1. a-SiO₂ (4.1 OH/nm²), reaction O-[C4H12NSi]* + Ru(dmpd)2 → O-Ru(dmpd)* + [C4H12NSi]dmpd (Ru(dmpd)2 = bis(2,4-dimethylpentadienyl)ruthenium) at a full inhibitor layer of bis(dimethylamino)dimethylsilane (bound by SiMe2(NMe2)2 + H* → SiC4H12N* + C2H7N; 2.1 per nm²), 1.45 nm² slab cell, gas phase at 10 Pa: transition-state theory on optB88-vdW//r2SCAN+rVV10 (remark: not checked against measurements; a higher saddle may lie on the way; a spectator ligand has slipped on or left its metal; one patch of a glass that a learned potential made; the slab has a lower form; with estimated vibrations) log10 of the net turnover frequency in s⁻¹ at 150 °C, neglecting competing reactions -41.5, log10 of the net turnover frequency in s⁻¹ at 250 °C, neglecting competing reactions -33.9, log10 of the net turnover frequency in s⁻¹ at 350 °C, neglecting competing reactions -28.7
2. β-Si₃N₄(0001) surface with OH and NH densities of 6.0 and 6.0 nm⁻², respectively, reaction O-H* + HfCp(OMe)3 → O-Hf(C5H5)(OMe)2* + MeOH (HfCp(OMe)3 = (cyclopentadienyl)trimethoxohafnium), 1.50 nm² slab cell, gas phase at 10 Pa: transition-state theory on HSE06-D3(BJ)//r2SCAN+rVV10 (remark: r2SCAN+rVV10 missed its lab check on sticking probabilities; the slab has a lower form) log10 of the net turnover frequency in s⁻¹ at 150 °C, neglecting competing reactions 4.1, log10 of the net turnover frequency in s⁻¹ at 250 °C, neglecting competing reactions 3.8, log10 of the net turnover frequency in s⁻¹ at 350 °C, neglecting competing reactions 2.7, log10 of the net turnover frequency in s⁻¹ at 450 °C, neglecting competing reactions 1.7
3. bare Ru(0001) slab, reaction Ti(NMe2)4 → Ti(NMe2)3* + NMe2* (Ti(NMe2)4 = tetrakis(dimethylamido)titanium) at a full inhibitor layer of butanethiol (bound by BuSH → C4H9S* + ½ H2; 5.7 per nm²), 1.57 nm² slab cell, gas phase at 10 Pa: transition-state theory on optB88-vdW//r2SCAN+rVV10 (remark: not checked against measurements; a surface atom is drawn up, over an unknown barrier; from a constrained structure, not a true saddle; the final products' energy is unknown; the top may be a constrained point on the way into the layer; with estimated vibrations) log10 of the net turnover frequency in s⁻¹ at 150 °C, neglecting competing reactions -83.3, log10 of the net turnover frequency in s⁻¹ at 250 °C, neglecting competing reactions -68.7, log10 of the net turnover frequency in s⁻¹ at 350 °C, neglecting competing reactions -58.7
4. amorphous Al2O3 with 7.2 OH per nm², reaction Mo(cht)(CO)3 → Mo(cht)(CO)2* + CO (Mo(cht)(CO)3 = tricarbonyl(cycloheptatriene)molybdenum) at a full inhibitor layer of bis(dimethylamino)dimethylsilane (bound by SiMe2(NMe2)2 + H* → SiC4H12N* + C2H7N; 1.8 per nm²), less one molecule per cell,, 1.11 nm² cell, gas at 10 Pa: transition-state theory on r2SCAN+rVV10 (remark: not checked against measurements; one patch of a glass that a learned potential made; the slab has a lower form; with estimated vibrations) log10 of the net turnover frequency in s⁻¹ at 150 °C, neglecting competing reactions -7.2, log10 of the net turnover frequency in s⁻¹ at 250 °C, neglecting competing reactions -6.3, log10 of the net turnover frequency in s⁻¹ at 350 °C, neglecting competing reactions -5.6